Computed values

Fe$_3$Ni in P2/m, uniaxially strained by -1% along [100] | MEAM (force field) | strain energy: 1.097 meV/atom | stress along the uniaxial loading direction (positive for tension): -3.059 GPa
Sr2Cu2O5 in Pbam, -2.4% uniaxial strain along [100] | HSE06 hybrid DFT | strain energy: 3.018 meV/atom | stress along the uniaxial loading direction (positive for tension): -3.317 GPa
orthorhombic CsPbBr$_3$, uniaxially strained by -2.4% along [010] | MACE-MPA-0 (machine-learned potential) | strain energy: 1.336 meV/atom | stress along the uniaxial loading direction (positive for tension): -0.431 GPa
Ag$_2$CdGeSe$_3$Te in Cm, uniaxially strained by +1% along [100] | MACE-MPA-0+D3(BJ) (machine-learned potential) | strain energy: 0.269 meV/atom | stress along the uniaxial loading direction (positive for tension): 0.317 GPa
IrIn2BiO8 in Cmmm, -1.6% biaxial strain in the (001) plane | SevenNet-l3i5 (machine-learned potential) | strain energy: 5.324 meV/atom | mean biaxial stress (tension positive): -4.114 GPa
NaMg$_2$AlSeS$_3$ in Cm, -2% equibiaxial strain in (010) | DFT (PBEsol) | strain energy: 2.317 meV/atom | mean biaxial stress (tension positive): -0.694 GPa
ε-Ag$_3$Sn in Pmmn, +2% biaxial (100) strain at constant perpendicular cell length | PET-OMat-S (machine-learned potential) | strain energy: 6.985 meV/atom | mean biaxial stress (tension positive): 2.628 GPa
CuAlSSe in I2$_1$2$_1$2$_1$, +3% equibiaxial strain in (010) | DFT (PBEsol) (remark: doubtful: it relaxed to a cell whose proportions differ from the given one's by over 8%) | strain energy: 9.511 meV/atom | mean biaxial stress (tension positive): 2.563 GPa
BeZnSeTe in Pmm2, -2% biaxial strain in the (010) plane | r2SCAN meta-GGA | strain energy: 7.468 meV/atom | mean biaxial stress (tension positive): -2.689 GPa
MgGaF$_5$ in C2/c, -2.4% equibiaxial strain in (100) | MACE-MPA-0 (machine-learned potential) | strain energy: 8.205 meV/atom | mean biaxial stress (tension positive): -4.719 GPa
BaZrO$_3$ in I4/mcm, +4.5% shear, axes [110] and [001] | rigid-ion Morse (force field) (remark: doubtful) | strain energy: 7.758 meV/atom | τ: 3.748 GPa
Ba2ZrS2Te2 in I4/mmm, +1.5% uniaxial strain along [001] | mBEEF | strain energy: 1.082 meV/atom | stress along the uniaxial loading direction (positive for tension): 0.801 GPa
Hf$_2$ZrNi$_4$Si$_4$ in Immm, uniaxial [001] strain of +2%, laterally clamped | MACE-MPA-0 (machine-learned potential) | strain energy: 5.901 meV/atom | stress along the uniaxial loading direction (positive for tension): 6.477 GPa
ZrGa2-type TiAl$_2$, +2.25% biaxial (100) strain at constant perpendicular cell length | PET-OMat-S (machine-learned potential) | strain energy: 11.66 meV/atom | mean biaxial stress (tension positive): 4.942 GPa
Sc$_3$AlN$_4$ in P2/m, -0.75% equibiaxial strain in (100) | r2SCAN meta-GGA | strain energy: 2.056 meV/atom | mean biaxial stress (tension positive): -3.773 GPa
NbMo$_6$ in R$\bar{3}$m, +2.4% equibiaxial strain in (0001) | MACE-MPA-0 (machine-learned potential) | strain energy: 19.76 meV/atom | mean biaxial stress (tension positive): 8.130 GPa